Compound, Functional, "Shortest C-Co distance (adsorbate C, surface Co) [angstrom]", "Shortest O-Si distance (adsorbate O, surface Si) [angstrom]", "Shortest C-Si distance (adsorbate C, surface Si) [angstrom]", "Shortest Si-Co distance (adsorbate Si, surface Co) [angstrom]", d_min(Si_ads-Si_surf) [angstrom], "Shortest I-Co distance (adsorbate I, surface Co) [angstrom]"
SiI2OC(CH3)(CHC(CH3)(O)) adsorption on Co/Si-terminated CoSi2(110), rev-vdW-DF2, 2.09, 1.72, 2.00, 2.24, 2.69, 2.64